Calculated properties

hybrid DFT (HSE06) run on MgCdS2 in No. 8, (010) face, 6.1 Å slab finished: calculated direct gap Eg,dir = 3.483 eV
hybrid DFT (HSE06) run on Sc4BBr3Cl2 in No. 12, (010) face, 3.6 Å slab finished: calculated direct gap Eg,dir = 1.014 eV
hybrid DFT (HSE06) run on MgTl2SiSe4 in No. 121, (100) face, 4.0 Å slab finished: calculated direct gap Eg,dir = 1.558 eV
HISS run on PtSnSe, (100) film, about 9 Å thick, with Ge for the outermost Sn finished: calculated direct gap Eg,dir = 0.645 eV
DFT (LDA) run on Ag3PSe4 in No. 31, (100) face, 11.8 Å slab finished: calculated direct gap Eg,dir = 0.986 eV
HSE06+D3(BJ) run on Sb6Se4Te5 in No. 12 finished: calculated direct gap Eg,dir = 0.167 eV
PBEsol+D3(BJ) run on In4P3As in No. 160, (11-20) face, 8.4 Å slab finished: calculated direct gap Eg,dir = 1.281 eV
hybrid DFT (HSE06) run on Li4CuNCl2 in No. 71, (100) face, 7.2 Å slab finished: calculated direct gap Eg,dir = 1.685 eV